Simulation summary

a (211)-oriented CaCdBe(SO4)F4 surface in #51 was studied in r2SCAN meta-GGA, where its surface formation energy equals 0.51 J m-2.
Within r2SCAN meta-GGA, a (211)-oriented Ti3Si2 surface in #127 is found to have a surface formation energy of 2.12 J m-2.
a (301)-oriented Hf2NbSi2 surface in #127 was studied in r2SCAN meta-GGA, where its surface formation energy equals 2.47 J m-2.
Within r2SCAN meta-GGA, the (10-11) surface of C51O in R3 (remark: may be polar) is found to have a surface formation energy of 3.97 J m-2.
a (011)-oriented Ga4Sn3Ta3S20 surface in #1 was studied in r2SCAN meta-GGA (remark: perhaps lowered by a distortion), where its surface formation energy equals 0.10 J m-2.
a (211)-oriented Pt3Al7 surface in #229 was studied in r2SCAN meta-GGA, where its surface formation energy equals 1.43 J m-2.
a (001)-oriented W4Mo surface in #139 was studied in r2SCAN meta-GGA, where its surface formation energy equals 3.63 J m-2.
Within r2SCAN meta-GGA, a (110)-oriented BeCdSi2As4 surface in #82 is found to have a surface formation energy of 0.74 J m-2.
Within r2SCAN meta-GGA, a (001)-oriented SmTc2Si2 surface in #139 is found to have a surface formation energy of 1.63 J m-2.
a (100)-oriented RaPdSi surface in #198 was studied in DFT (PBEsol), where its surface formation energy equals 0.93 J m-2.
Within r2SCAN+rVV10, a (10-12)-oriented HgAs2O6 surface in #162 is found to have a surface formation energy of 0.85 J m-2.
Within r2SCAN meta-GGA, a (0001)-oriented Ni2Tl2Ga surface in #164 (spin polarisation off) is found to have a surface formation energy of 0.34 J m-2.
a (001)-oriented LiGdAg3Ir3(SO4)8 surface in #5 was studied in r2SCAN meta-GGA, where its surface formation energy equals 0.34 J m-2.
The (40-1) surface of Ba3La2GeS4 in Cm was studied in r2SCAN meta-GGA, where its surface formation energy equals 0.43 J m-2.
a (201)-oriented (NH4)3MgZn4In2F15 surface in #5 was studied in r2SCAN meta-GGA, where its surface formation energy equals 0.41 J m-2.
Within r2SCAN meta-GGA, a (103)-oriented MgAl2SiP4 surface in #121 is found to have a surface formation energy of 1.05 J m-2.